First-principles data

Pt2Al3 (P-3m1), native platinum interstitial, lowest-energy non-dumbbell interstitial found, in an open site by PBEsol + dilute-defect thermodynamics with r2SCAN vibrations (remark: not checked against measurements) => log10 of the equilibrium defect site fraction (per lattice site) at 400 °C, on-stoichiometry -8.8, log10 of the equilibrium defect concentration per lattice site at 400 °C with 0.2 at.% excess Al -14.4, log10 of the equilibrium defect concentration per lattice site at 400 °C with 0.2 at.% excess Pt -2.5
HfAl (Cmcm), Hf_Al antisite paired with an Al interstitial, energetically most favorable configuration among those sampled by RPBE + dilute-defect thermodynamics with r2SCAN vibrations (remark: not checked against measurements) => log10 of the equilibrium defect site fraction (per lattice site) at 400 °C, on-stoichiometry -25.9, log10 of the equilibrium defect concentration per lattice site at 400 °C with 0.2 at.% excess Al -28.8, log10 of the equilibrium defect concentration per lattice site at 400 °C with 0.2 at.% excess Hf -23.0
Al2Lu (Fd-3m), interstitial Lu, in an open site, not as a dumbbell, lowest such form found by RPBE + dilute-defect thermodynamics with r2SCAN vibrations (remark: not checked against measurements) => log10 of the equilibrium defect site fraction (per lattice site) at 400 °C, on-stoichiometry -41.3, log10 of the equilibrium defect concentration per lattice site at 400 °C with 0.2 at.% excess Al -46.0, log10 of the equilibrium defect concentration per lattice site at 400 °C with 0.2 at.% excess Lu -36.6
Al2Y (Fd-3m), interstitial Al, in an open site, not as a dumbbell, lowest such form found by r2SCAN + dilute-defect thermodynamics with r2SCAN vibrations (remark: not checked against measurements) => log10 of the equilibrium defect site fraction (per lattice site) at 400 °C, on-stoichiometry -26.8, log10 of the equilibrium defect concentration per lattice site at 400 °C with 0.2 at.% excess Al -23.5, log10 of the equilibrium defect concentration per lattice site at 400 °C with 0.2 at.% excess Y -30.3
AuAl (P2_1/m), native aluminum interstitial, lowest-energy non-dumbbell interstitial found, in an open site, β = 92° by PBEsol + dilute-defect thermodynamics with r2SCAN vibrations (remark: not checked against measurements) => log10 of the equilibrium defect site fraction (per lattice site) at 400 °C, on-stoichiometry -13.1, log10 of the equilibrium defect concentration per lattice site at 400 °C with 0.2 at.% excess Al -11.0, log10 of the equilibrium defect concentration per lattice site at 400 °C with 0.2 at.% excess Au -15.2
Al6Re (Cmcm), rhenium on the aluminum site, site with mult. 8, site symm. 2.. by PBEsol + dilute-defect thermodynamics with r2SCAN vibrations (remark: not checked against measurements) => log10 of the equilibrium defect site fraction (per lattice site) at 400 °C, on-stoichiometry -15.3, log10 of the equilibrium defect concentration per lattice site at 400 °C with 0.2 at.% excess Al -23.3, log10 of the equilibrium defect concentration per lattice site at 400 °C with 0.2 at.% excess Re -6.3
Ru2Al3 (I4/mmm), native aluminum interstitial, near-⟨010⟩ Al-Al split interstitial on the Al site by RPBE + dilute-defect thermodynamics with r2SCAN vibrations (remark: not checked against measurements; uses lower magnetic states in which it wasn't relaxed) => log10 of the equilibrium defect site fraction (per lattice site) at 400 °C, on-stoichiometry -33.7, log10 of the equilibrium defect concentration per lattice site at 400 °C with 0.2 at.% excess Al -29.3, log10 of the equilibrium defect concentration per lattice site at 400 °C with 0.2 at.% excess Ru -38.1
Ru (P6_3/mmc), monovacancy by PBEsol + dilute-defect thermodynamics with r2SCAN vibrations (remark: the same calculation in r2SCAN missed its lab check on diffusion in compounds, but not in pure metals) => base-10 logarithm of the equilibrium number of defects per lattice site at 400 °C -22.0
HfSi (Pnma), native hafnium interstitial, hafnium split-interstitial pair on the hafnium sublattice, minimum-energy dumbbell found by PBEsol + dilute-defect thermodynamics with r2SCAN vibrations (remark: not checked against measurements) => log10 of the equilibrium defect site fraction (per lattice site) at 400 °C, on-stoichiometry -63.6, log10 of the equilibrium defect concentration per lattice site at 400 °C with 0.2 at.% excess Hf -48.9, log10 of the equilibrium defect concentration per lattice site at 400 °C with 0.2 at.% excess Si -72.5
YSi (Cmcm), Si vacancy by PBEsol + dilute-defect thermodynamics with r2SCAN vibrations (remark: the same calculation in r2SCAN missed its lab check on diffusion in compounds) => log10 of the equilibrium defect site fraction (per lattice site) at 400 °C, on-stoichiometry -16.4, log10 of the equilibrium defect concentration per lattice site at 400 °C with 0.2 at.% excess Si -23.6, log10 of the equilibrium defect concentration per lattice site at 400 °C with 0.2 at.% excess Y -2.4
Al3Y (P6_3/mmc), yttrium on the aluminum site by PBEsol + dilute-defect thermodynamics with r2SCAN vibrations (remark: not checked against measurements) => log10 of the equilibrium defect site fraction (per lattice site) at 400 °C, on-stoichiometry -16.1, log10 of the equilibrium defect concentration per lattice site at 400 °C with 0.2 at.% excess Al -24.9, log10 of the equilibrium defect concentration per lattice site at 400 °C with 0.2 at.% excess Y -2.7
PdAl (P2_13), native palladium interstitial, lowest-energy non-dumbbell interstitial found, in an open site by RPBE + dilute-defect thermodynamics with r2SCAN vibrations (remark: not checked against measurements) => log10 of the equilibrium defect site fraction (per lattice site) at 400 °C, on-stoichiometry -20.2, log10 of the equilibrium defect concentration per lattice site at 400 °C with 0.2 at.% excess Al -23.8, log10 of the equilibrium defect concentration per lattice site at 400 °C with 0.2 at.% excess Pd -16.6
Cu3Al (Pmmn), aluminum on the copper site, Wyckoff multiplicity 4, point symmetry m.., axes chosen so that b > a by PBEsol + dilute-defect thermodynamics with r2SCAN vibrations (remark: not checked against measurements) => log10 of the equilibrium defect site fraction (per lattice site) at 400 °C, on-stoichiometry -3.3, log10 of the equilibrium defect concentration per lattice site at 400 °C with 0.2 at.% excess Al -2.8, log10 of the equilibrium defect concentration per lattice site at 400 °C with 0.2 at.% excess Cu -3.9
W5Si3 (I4/mcm), silicon vacancy defect, site of multiplicity 4 and symmetry 422 by RPBE + dilute-defect thermodynamics with r2SCAN vibrations (remark: the same calculation in r2SCAN missed its lab check on diffusion in compounds) => log10 of the equilibrium defect site fraction (per lattice site) at 400 °C, on-stoichiometry -5.8, log10 of the equilibrium defect concentration per lattice site at 400 °C with 0.2 at.% excess Si -7.9, log10 of the equilibrium defect concentration per lattice site at 400 °C with 0.2 at.% excess W -5.0
RhAl (Pm-3m), aluminum on the rhodium site by PBEsol + dilute-defect thermodynamics with r2SCAN vibrations (remark: not checked against measurements) => log10 of the equilibrium defect site fraction (per lattice site) at 400 °C, on-stoichiometry -22.7, log10 of the equilibrium defect concentration per lattice site at 400 °C with 0.2 at.% excess Al -10.7, log10 of the equilibrium defect concentration per lattice site at 400 °C with 0.2 at.% excess Rh -34.5
Os2Al3 (I4/mmm), Al on Os's site by RPBE + dilute-defect thermodynamics with r2SCAN vibrations (remark: not checked against measurements; uses lower magnetic states in which it wasn't relaxed) => log10 of the equilibrium defect site fraction (per lattice site) at 400 °C, on-stoichiometry -10.5, log10 of the equilibrium defect concentration per lattice site at 400 °C with 0.2 at.% excess Al -2.7, log10 of the equilibrium defect concentration per lattice site at 400 °C with 0.2 at.% excess Os -18.3
Pt2Si (I4/mmm), interstitial Pt, in an open site, not as a dumbbell, lowest such form found by RPBE + dilute-defect thermodynamics with r2SCAN vibrations (remark: not checked against measurements) => log10 of the equilibrium defect site fraction (per lattice site) at 400 °C, on-stoichiometry -16.5, log10 of the equilibrium defect concentration per lattice site at 400 °C with 0.2 at.% excess Pt -13.6, log10 of the equilibrium defect concentration per lattice site at 400 °C with 0.2 at.% excess Si -21.8
Al3Hf (I4/mmm), hafnium vacancy defect, Strukturbericht D0_22 by RPBE + dilute-defect thermodynamics with r2SCAN vibrations (remark: the same calculation in r2SCAN missed its lab check on diffusion in compounds) => log10 of the equilibrium defect site fraction (per lattice site) at 400 °C, on-stoichiometry -12.7, log10 of the equilibrium defect concentration per lattice site at 400 °C with 0.2 at.% excess Al -5.0, log10 of the equilibrium defect concentration per lattice site at 400 °C with 0.2 at.% excess Hf -16.8
LaSi2 (I4_1/amd), native lanthanum interstitial, lowest-energy non-dumbbell interstitial found, in an open site by RPBE + dilute-defect thermodynamics with r2SCAN vibrations (remark: not checked against measurements) => log10 of the equilibrium defect site fraction (per lattice site) at 400 °C, on-stoichiometry -50.7, log10 of the equilibrium defect concentration per lattice site at 400 °C with 0.2 at.% excess La -44.0, log10 of the equilibrium defect concentration per lattice site at 400 °C with 0.2 at.% excess Si -53.8
Mo5Si3 (I4/mcm), Mo on Si's site, site of multiplicity 4 and symmetry 422 by RPBE + dilute-defect thermodynamics with r2SCAN vibrations (remark: not checked against measurements) => log10 of the equilibrium defect site fraction (per lattice site) at 400 °C, on-stoichiometry -14.9, log10 of the equilibrium defect concentration per lattice site at 400 °C with 0.2 at.% excess Mo -9.5, log10 of the equilibrium defect concentration per lattice site at 400 °C with 0.2 at.% excess Si -21.3
Ta2Si (I4/mcm), native silicon interstitial, lowest-energy non-dumbbell interstitial found, in an open site by RPBE + dilute-defect thermodynamics with r2SCAN vibrations (remark: not checked against measurements) => log10 of the equilibrium defect site fraction (per lattice site) at 400 °C, on-stoichiometry -35.7, log10 of the equilibrium defect concentration per lattice site at 400 °C with 0.2 at.% excess Si -26.4, log10 of the equilibrium defect concentration per lattice site at 400 °C with 0.2 at.% excess Ta -49.0
Cu2Al3 (P-3m1), copper vacancy defect by r2SCAN + dilute-defect thermodynamics with r2SCAN vibrations (remark: this method missed its lab check on diffusion in compounds) => log10 of the equilibrium defect site fraction (per lattice site) at 400 °C, on-stoichiometry -2.2, log10 of the equilibrium defect concentration per lattice site at 400 °C with 0.2 at.% excess Al -2.1, log10 of the equilibrium defect concentration per lattice site at 400 °C with 0.2 at.% excess Cu -2.3
Pd2Si (P-62m), palladium on the silicon site, multiplicity 2, point symmetry -6.., most stable such form found by PBEsol + dilute-defect thermodynamics with r2SCAN vibrations (remark: not checked against measurements; the vibrations may not be converged with the k-points; the crystal distorts easily, so it may depend on the cell; may be far off, as the crystal is nearly unstable) => log10 of the equilibrium defect site fraction (per lattice site) at 400 °C, on-stoichiometry -14.3, log10 of the equilibrium defect concentration per lattice site at 400 °C with 0.2 at.% excess Pd -3.2, log10 of the equilibrium defect concentration per lattice site at 400 °C with 0.2 at.% excess Si -25.5
Ti5Si3 (P63/mcm), Si on Ti's site, site of multiplicity 4 and symmetry 3.2 by r2SCAN + dilute-defect thermodynamics with r2SCAN vibrations (remark: not checked against measurements; uses lower magnetic states in which it wasn't relaxed) => log10 of the equilibrium defect site fraction (per lattice site) at 400 °C, on-stoichiometry -25.0, log10 of the equilibrium defect concentration per lattice site at 400 °C with 0.2 at.% excess Si -10.2, log10 of the equilibrium defect concentration per lattice site at 400 °C with 0.2 at.% excess Ti -34.2